DFT results

Compound & Space group & Functional & Result \\
\hline
CaIrCuH6 & R3m & r2SCAN & D_calc 5.64 g/cm³; crystal binding energy relative to isolated atoms 3.41 eV per atom \\
intermetallic CuBe2 & #227 & r2SCAN & D_calc 5.11 g/cm³; E_compound − E_competing phases -32 meV per atom; crystal binding energy relative to isolated atoms 3.98 eV per atom; total density of states (TDOS) at E_F 0.14 per eV per atom \\
intermetallic BaMg3Cd2 & #191 & r2SCAN & D_calc 4.36 g/cm³; E_compound − E_competing phases 11 meV per atom; crystal binding energy relative to isolated atoms 1.76 eV per atom; total density of states (TDOS) at E_F 0.55 per eV per atom \\
ThBrCl & #156 & r2SCAN+rVV10 & D_calc 6.96 g/cm³; crystal binding energy relative to isolated atoms 4.94 eV per atom \\